Simulation summary

With HSE06 with spin–orbit coupling, we obtain for Sn2Sb2Te4S (P-3m1) a undoped conductivity over relaxation time (300 K) of 0.040 ×10¹⁸ per Ω m s, a undoped conductivity over relaxation time (600 K) of 0.39 ×10¹⁸ per Ω m s and a undoped conductivity over relaxation time (900 K) of 1.5 ×10¹⁸ per Ω m s. With r2SCAN, we obtain for ZrCuSiAs-type LaZnAsO (P4/nmm) (T = 600 K) a median speed (heat carriers along the worst direction) of 1.8 km/s and a median lifetime (heat carriers along the worst direction) of 20 ps. Calculations on n-type carriers in Sr7W4O19 (C2/m) with HSE06 with spin–orbit coupling yield a Seebeck coefficient at 900 K (doping 1e+18 per cm³) of -733 μV/K, a Seebeck coefficient at 900 K (doping 1e+19 per cm³) of -534 μV/K, a Seebeck coefficient at 900 K (doping 1e+20 per cm³) of -335 μV/K and a Seebeck coefficient at 900 K (doping 1e+21 per cm³) of -134 μV/K. With r2SCAN+U, we obtain for SrMn2(PO4)2 (R-3) a mean on site force constant (Sr) of 57 N/m, a mean on site force constant (Mn) of 144 N/m, a mean on site force constant (P) of 993 N/m and a mean on site force constant (O) of 318 N/m. With r2SCAN, we obtain for AuOF (R-3) (T = 600 K) a frequency below which heat is carried in 100 nm grains (50%) of 28 cm-1 and a frequency below which heat is carried in 100 nm grains (90%) of 73 cm-1. Calculations on LiSbO3 (Pnna) with r2SCAN yield a theoretical least direct gap of 3.18 eV and a theoretical band gap with spin-orbit coupling of 3.19 eV. Calculations on mobile holes (h⁺) in GaNbO4 (Pnc2) with r2SCAN with spin–orbit coupling yield a Seebeck coefficient at 300 K (doping 1e+18 per cm³) of 689 μV/K, a Seebeck coefficient at 300 K (doping 1e+19 per cm³) of 490 μV/K, a Seebeck coefficient at 300 K (doping 1e+20 per cm³) of 292 μV/K and a Seebeck coefficient at 300 K (doping 1e+21 per cm³) of 101 μV/K. Calculations on Mn2O3F (Amm2) (at 600 K) with r2SCAN+U yield a cubic forces at classical thermal displacements percent of harmonic of 21, a four phonon percent of heat carrying phonons scattering of 14 and a tunnelling percent of conductivity of 4. With r2SCAN, we obtain for AgCu2TaS4 (P-42m) a powder d of 3.50 pm/V, a largest d with pump and harmonic polarised alike of 4.78 pm/V and a Miller ratio of 0.044 pm/V. With r2SCAN, we obtain for MgGaRhO4 (Imma) a highest polar longitudinal frequency of 739 cm-1. Calculations on ZrCuSi2 (P4/nmm) with r2SCAN yield a superconducting gap of 0.046 meV, a London penetration depth of 54 nm, a coherence length of 1800 nm, a Sommerfeld coefficient with phonon enhancement of 4.6 mJ/(K² mol of formula units), a states of both spins at Fermi level of 0.35 per eV per atom and a plasma energy of 4.3 eV. Calculations on CaCo2As2 (I4/mmm) with r2SCAN yield a formation energy of -0.6 eV/atom.